Simulation summary

Calculations on the dissociation of adsorbed RuO(C6H6) into adsorbed Ru(C6H6) and O on Ru(10-11) with RPBE//rev-vdW-DF2 (remark: this method puts whole depositions too far uphill) yield a reaction energy E_rxn, non-interacting separate adsorbates of -0.09 eV.

Calculations on the dissociation of adsorbed CH3N into adsorbed CH2N and H on Mo(321) with RPBE//rev-vdW-DF2 (remark: not checked against measurements) yield a reaction energy E_rxn, non-interacting separate adsorbates of -0.28 eV.